Computed values

When CrMn3P4 (Pm) is calculated with r²SCAN, the average voltage vs. Li down to 0.05 V is 0.69 V, the specific capacity for lithium down to 0.05 V is 944 mAh/g and the ΔV/V (Li half-cell, discharged to 0.05 V) is 164 %.

When MnFeP₂ (P2₁/m) is calculated with r²SCAN, the average voltage vs. Li down to 0.05 V is 0.73 V, the specific capacity for lithium down to 0.05 V is 931 mAh/g and the ΔV/V (Li half-cell, discharged to 0.05 V) is 204 %.

When CuS₂ (Pnnm) is calculated with r²SCAN+rVV10, the average voltage vs. Li down to 0.05 V is 2.11 V, the specific capacity for lithium down to 0.05 V is 840 mAh/g and the ΔV/V (Li half-cell, discharged to 0.05 V) is 112 %.

We ran r²SCAN on MnTi₂S₆ (P3̄m1) and found that its average voltage vs. Li down to 0.05 V is 1.34 V, its specific capacity for lithium down to 0.05 V is 938 mAh/g and its ΔV/V (Li half-cell, discharged to 0.05 V) is 79 %.

When VMn₃P₄ (Pm) is calculated with r²SCAN, the average voltage vs. Li down to 0.05 V is 0.67 V, the specific capacity for lithium down to 0.05 V is 947 mAh/g and the ΔV/V (Li half-cell, discharged to 0.05 V) is 173 %.

When MoP₂ (Cmc2₁) is calculated with r²SCAN, the average voltage vs. Li down to 0.05 V is 0.79 V, the specific capacity for lithium down to 0.05 V is 1018 mAh/g and the ΔV/V (Li half-cell, discharged to 0.05 V) is 200 %.

We ran r²SCAN+rVV10 on ZrTaSe₄ (P2/m) and found that its average voltage vs. Li down to 0.05 V is 1.19 V, its specific capacity for lithium down to 0.05 V is 365 mAh/g and its ΔV/V (Li half-cell, discharged to 0.05 V) is 79 %.

We ran r²SCAN+rVV10 on CuNb₂S₄ (P3m1) and found that its average voltage vs. Li down to 0.05 V is 1.27 V, its specific capacity for lithium down to 0.05 V is 568 mAh/g and its ΔV/V (Li half-cell, discharged to 0.05 V) is 84 %.